DFT results

1. tetragonal Sc3NiIn2 (space group P4/mmm, #123): DFT (PBEsol) elastic stiffness c13 69.66 GPa, elastic stiffness c33 110.9 GPa, elastic stiffness c44 57.68 GPa, largest local magnetic moment (spin contribution) 0.275 μ_B, polarization-averaged intraband plasma energy 4.079 eV, bare in-plane plasma frequency ωp,ab 4.203 eV